Computed values

- Co3Nb2Zn2(0001) (space group R-3m), d_slab = 19.0 Å: PBEsol electron work function 4.56 eV
- Ta11W(010) (space group Cmmm), d_slab = 13.9 Å: r²SCAN+SOC electronic DOS in a window of about ±0.2 eV centered on the Fermi energy 1.248 states/eV per atom
- RbLiCl2 (space group Cmcm), Se substituting for Cl (4-fold site), 1 in 24: TM total spin magnetic moment of the cell 1 Bohr magnetons, maximum atom-resolved spin moment 0.509 Bohr magnetons
- La2Cu3MnGe4 (space group P-4m2), neutral La vacancy, 30-atom cell, from the pure elements: PET-OMat-S (machine-learned potential) defect formation energy 4.06 eV
- O4SiZn2 (space group I-42d), Te on the Si site, on 1 of 4 sublattice sites: r2SCAN a 7.091 angstrom, unit-cell parameter c 6.621 angstrom, average distance from the dopant site to its 4 nearest neighbors 2.049 angstrom, change in average atomic volume 4.349 %
- ZrSnSe4 (space group Pmn21): TM electronic DOS in a window of about ±0.4 eV centered on the Fermi energy 0.271 states/eV per atom
- Al4RhRu3(110) (space group P4/mmm), d_slab = 10.5 Å: SOGGA calculated band-gap energy 0.00 eV
- Hf2Se3 (space group R-3), neutral H interstitial defect, Se-rich limit, 30-atom supercell: MACE-MPA-0 (machine-learned potential) defect formation energy -0.10 eV